TlAgFeBr₄ (I4̄, no. 82) / r2SCAN+U+rVV10 / energy of formation: -0.65 eV per atom
C₇H₆ClN₅Zn (Cc, no. 9) / r2SCAN+rVV10 / energy of formation: -0.09 eV per atom
Cu2Ge (P-62m) / r²SCAN / energy of formation: 0.12 eV per atom
PbTiTaO6 (P-31c) / r²SCAN / energy of formation: -2.58 eV per atom
Pd₂ZnSi₂ (C2/m, no. 12) / r²SCAN / energy of formation: -0.36 eV per atom
Rb3TbY2S6 (C2/m) / r2SCAN+rVV10 / energy of formation: -2.18 eV per atom
Sc₄TiGa₅ (P4/mmm, no. 123) / r²SCAN / energy of formation: -0.58 eV per atom
Y₂FeIrO₇ (Imma, no. 74) / r2SCAN+U / energy of formation: -2.52 eV per atom
CsAgIn₂Cl₈ (R3̄, no. 148) / r2SCAN+rVV10 / energy of formation: -1.46 eV per atom
K₂GeCl₄F₂ (C2/m, no. 12) / r²SCAN / energy of formation: -2.05 eV per atom
La₃SeS₃ (R3̄, no. 148) / r2SCAN+rVV10 / energy of formation: -2.41 eV per atom
MgRh₃Ga₂ (P4/mmm, no. 123) / r²SCAN / energy of formation: -0.74 eV per atom
C₈H₂I₃NO₄Pb (P3₁, no. 144) / r2SCAN+rVV10 / energy of formation: -0.33 eV per atom
Cs₂K₂OCl₂ (I4/mmm, no. 139) / r2SCAN+rVV10 / energy of formation: -1.85 eV per atom
Sr₂Al₇Sn (P4̄m2, no. 115) / r²SCAN / energy of formation: -0.24 eV per atom
CsLiPuTe3 (Cmcm) / r2SCAN+rVV10 / energy of formation: -1.25 eV per atom
TlCoIrCl₆ (C2, no. 5) / r2SCAN+U+rVV10 / energy of formation: -0.89 eV per atom
La₃Ga₄Al₄ (Immm, no. 71) / r²SCAN / energy of formation: -0.65 eV per atom
Ag₅In (P6̄2m, no. 189) / r²SCAN / energy of formation: -0.04 eV per atom
TiFeNi₂ (P4/mmm, no. 123) / r²SCAN / energy of formation: -0.30 eV per atom
Rb₂CrCl₅ (P4/mmm, no. 123) / r2SCAN+U+rVV10 / energy of formation: -1.86 eV per atom
Zr₂Se₂BrCl (Pmm2, no. 25) / r2SCAN+rVV10 / energy of formation: -1.71 eV per atom
HfTa₂ (P6₃/mmc, no. 194) / r²SCAN / energy of formation: 0.06 eV per atom
Ba₃AlGe₃ (Imm2, no. 44) / r²SCAN / energy of formation: -0.64 eV per atom